First-principles data

m-HfO2, Tc on Hf's site, charge +1, spin 1, about C1 symmetry, nucleus: O with 1 Tc at 1.97 Å and 2 Hf at 2.11 to 2.15 Å, 1.97 Å from the atom with the most spin by r2SCAN on HSE06 geometries => ¹⁷O quadrupolar coupling constant C_Q -4.74 MHz, site spin magnetisation (Voronoi-cell integration) 0.120 electrons
the gas-phase dissociative ionization e⁻ + SeMe(OSiMe3) → Se(OSiMe3) + CH3⁺ + 2 e⁻ by B2GP-PLYP-D3(BJ)//ωB97X-D3(BJ) (remark: not checked against measurements) => reaction threshold energy from thermochemistry at 0 K 12.26 eV
gaseous MoCpF2, name: (cyclopentadienyl)difluoromolybdenum by G0W0@ωB97X-D3(BJ)//ωB97X-D3(BJ) (remark: not checked against measurements; a ground state's spin is unsure) => binding energy of the occupied level numbered 13 from the HOMO, degenerate sets counted once 14.2 eV, binding energy of the occupied level numbered 14 from the HOMO, degenerate sets counted once 14.3 eV, binding energy of the occupied level numbered 15 from the HOMO, degenerate sets counted once 14.3 eV, binding energy of the occupied level numbered 16 from the HOMO, degenerate sets counted once 14.8 eV, binding energy of the occupied level numbered 17 from the HOMO, degenerate sets counted once 15.0 eV, binding energy of the occupied level numbered 18 from the HOMO, degenerate sets counted once 15.2 eV
zincblende Si0.5Ge0.5, boron–vacancy complex (B_Ge–Va_Ge), atomically ordered alloy, net magnetization 0 μB/cell (q = -1), 1 μB/cell (q = -2), metastable structure at q = -1 by HISS (remark: the same atoms are lower as another defect; the spin is unsure; the pair isn't bound at some charges; this method missed its lab check) => ε(1-/2-) − E_v 0.81 eV, E_c − ε(1-/2-) 0.54 eV
reaction Ir(cod)(Cp)* → Ir(cod)* + (Cp)* on Ir(211), cod: 1,5-cyclooctadiene by RPBE//rev-vdW-DF2 (remark: this method puts whole depositions too far uphill; an adsorbate's ring lies on the surface, and has nearly left its metal) => reaction energy with each species adsorbed separately -1.98 eV
clean Ge(100)-p(2×2) with buckled dimers, Cl atom (bonded to Ta; Cl-Ta 2.33 Å; one of 3 alike) of intact adsorbed TaCl5, coverage 0.78 × 10¹⁴ cm⁻² by HSE06 ΔSCF on r2SCAN+rVV10 geometries (remark: not checked against measurements; less sure, as electrons probably drifted into a level that the hole pulls down) => Cl 2p3/2 binding energy shift with respect to the mean Cl bonded to Ta in the free TaCl5 molecule (5 atoms) -2.19 eV
(Zn, Si) co-doped layered hexagonal AlN with 16.7% Zn and 16.7% Si on the cation sites, layers held flat, epitaxially strained to the (0001) plane of the wurtzite phase at -1% biaxial strain, single Al32Zn8Si8N48 SQS by HSE06 on r2SCAN+rVV10 geometries (remark: this method missed its lab check) => computed E_gap (counting any defect levels) 3.78 eV
amorphous Hf2Si2O5N2 network, reaction Hf-O + NH3 → Hf-NH2 + H-O of one molecule with one Hf-O bond, transition state of the reaction at one 2.02 Å bond chosen for a low-energy saddle point, where the Hf under attack has 6 O neighbours and the leaving O has 2 Hf, its other bond lying at 104° to this one by r2SCAN+rVV10 (remark: a learned potential made the glass; other bonds change too) => net Bader charge of the hafnium atom under attack 2.65 e, Bader charge q(O) of the leaving atom -1.32 e, atoms-in-molecules (AIM) net charge of the molecule's nitrogen -1.44 e, q_Bader(transferred H) 0.62 e